DFT results

Formula	System	Theory	Remark	Electric quadrupole coupling constant C_Q of the O-17 nucleus [MHz]
amorphous InGaZnO4 (cooled at 270 K/ps)	O atom (bonded to 2 In and 1 Ga; to 2 In, 1 Ga and 1 Zn without the defect; 3.29 Å from the defect) at an O vacancy (charge 0; the missing O was bonded to 1 In, 1 Ga and 1 Zn; nearest metals Zn at 1.3 Å, Ga at 2.0 Å, In at 2.4 Å, Ga at 3.2 Å and Ga at 3.5 Å)	LAK on r²SCAN geometries	such values missed their lab check; a learned potential made the glass	-3.32